DFT results

## monoclinic Sc2Ti2O7 (scandium titanium oxide) [#12], (111) slab
r2SCAN results
ionization energy: 6.93 eV

## hexagonal Mg3ZnO4 (magnesium zinc oxide) [#194], (0001) slab
r2SCAN+rVV10 results
ionization energy: 5.25 eV

## delta-uranyl oxide, (100) slab
r2SCAN results
ionization energy: 7.10 eV

## rhombohedral VSiO3 [#148], (0001) slab
r2SCAN+U results
ionization energy: 3.15 eV